When a (1 1 0) slab of Al$_{2}$CS [I$\bar{4}$2d] (film 7.1 angstroms in thickness) is calculated with r2SCAN+D3(BJ), the E$_{vac}$ − E$_{VBM}$ is 5.34 eV.

We ran r²SCAN on the (110) surface of SrSbO2Cl [P21/m] (10.5 Å film) and found that its E$_{vac}$ − E$_{VBM}$ is 6.24 eV.

We ran r²SCAN on a (0 1 0) slab of Sr$_{2}$AlGeP [P2$_{1}$/m] (film 16.9 angstroms in thickness) and found that its E$_{vac}$ − E$_{VBM}$ is 3.50 eV.

When the (100) surface of Mg2Cd2HgTe5 [Imm2] (6.9 Å film) is calculated with MS0, the E$_{vac}$ − E$_{VBM}$ is 5.52 eV.